DFT results

With PBEsol on rescaled r²SCAN geometries, we obtain for mode I cleavage on (100) in zinc telluride (ZnTe) (space group F-43m) (for a stepped cleave in a cell measuring 6.12 by 6.12 Å) (remark: not checked against measurements; the clean faces are a reconstruction, which may need heat to form; may depend on the slab's thickness) a relaxed work of separation W_sep for the lowest-energy structure found with r2SCAN (both surfaces combined) of 0.923 J m⁻².
Calculations on cleavage on the (100) plane of Ni3Si (space group Pm-3m) (L12 structure, cut between atomic planes 1.73 Å apart, with Ni and Si outermost on one side and Ni on the other) with PBEsol on rescaled r²SCAN geometries (remark: not checked against measurements; may be of another magnetic state) yield an ideal work of separation to form two surfaces relaxed with (1×1) periodicity of 5.61 J m⁻², a rigid decohesion energy (sum over both surfaces, no relaxation) of 5.81 J m⁻² and a peak cohesive stress in unrelaxed cleavage, approximated by the stress at r2SCAN's peak-stress opening of 39.0 GPa.
Calculations on mode I cleavage on (111) in Be1 Cu1 (space group Pm-3m) (for a stepped cleave in a cell measuring 3.78 by 6.54 Å) with r²SCAN+rVV10 on r²SCAN geometries (remark: not checked against measurements) yield a relaxed work of separation W_sep for the lowest-energy structure found with r2SCAN (both surfaces combined) of 5.00 J m⁻².
With PBEsol on rescaled r²SCAN geometries, we obtain for cleavage on the (100) plane of AlN (space group F-43m) (cut between atomic planes 1.09 Å apart, with N outermost on one side and Al on the other) (remark: not checked against measurements; may depend on the slab's thickness) an ideal work of separation to form two surfaces relaxed with (1×1) periodicity of 11.19 J m⁻² and a rigid decohesion energy (sum over both surfaces, no relaxation) of 11.52 J m⁻².
With r²SCAN+rVV10 on r²SCAN geometries, we obtain for mode I cleavage on (01-12) in elemental antimony (Sb) (space group R-3m) (A7 phase, cleavage across the 2.92 Å interlayer gap) (remark: not checked against measurements; may depend on the slab's thickness) an ideal work of separation to form two surfaces relaxed with (1×1) periodicity of 0.855 J m⁻².
With r²SCAN+rVV10 on r²SCAN geometries, we obtain for (111) cleavage through a layer of substitutional Ru on Cu sites in copper (Cu) (space group Fm-3m) (ruthenium sheet concentration 18.09/nm², equivalent to 1 in each primitive planar cell, neutral supercell, split at an interlayer distance of 2.06 Å) (remark: not checked against measurements) a Griffith work of fracture after relaxation (both fracture surfaces together) of 4.32 J m⁻².
With r²SCAN+rVV10 on r²SCAN geometries, we obtain for mode I cleavage on (110) in elemental silicon (Si) (space group Fd-3m) (cut across the 1.92 Å interlayer gap) (remark: not checked against measurements; the clean faces are a reconstruction, which may need heat to form) an ideal work of separation to form two surfaces relaxed with (1×1) periodicity of 3.73 J m⁻².
With RPBE on rescaled r²SCAN geometries, we obtain for cleavage on the (0001) plane of Os (space group P63/mmc) (cut between atomic planes 2.16 Å apart) (remark: not checked against measurements) an ideal work of separation to form two surfaces relaxed with (1×1) periodicity of 5.59 J m⁻², a rigid decohesion energy (sum over both surfaces, no relaxation) of 5.78 J m⁻² and a peak cohesive stress in unrelaxed cleavage, approximated by the stress at r2SCAN's peak-stress opening of 43.7 GPa.
Calculations on mode I cleavage on (110) in BZO (BaZrO3) (space group Pm-3m) (cubic perovskite, a cut that splits one atomic plane's atoms between the two sides, O outermost on both sides) with r²SCAN+rVV10 on r²SCAN geometries (remark: not checked against measurements) yield an ideal work of separation to form two surfaces relaxed with (1×1) periodicity of 3.19 J m⁻².
Calculations on mode I cleavage on (100) in strontia (SrO) (space group Fm-3m) (cleavage across an interplanar gap of 2.58 Å, exposing Sr and O atoms on each side) with r²SCAN (remark: not checked against measurements) yield an ideal work of separation to form two surfaces relaxed with (1×1) periodicity of 1.229 J m⁻², a rigid decohesion energy (sum over both surfaces, no relaxation) of 1.279 J m⁻², a maximum traction under rigid separation of 9.44 GPa, a crack opening at the maximum of the traction–separation curve of 0.45 Å and a rigid decohesion energy per bond crossing the cleavage plane of 0.53 eV.
With PBEsol on rescaled r²SCAN geometries, we obtain for cleavage on the (111) plane of MgO (space group Fm-3m) (with a stepped cut in a cell of 5.93 × 5.93 Å at 60°) (remark: not checked against measurements; may depend on the slab's thickness) a relaxed work of separation W_sep for the lowest-energy structure found with r2SCAN (both surfaces combined) of 4.83 J m⁻².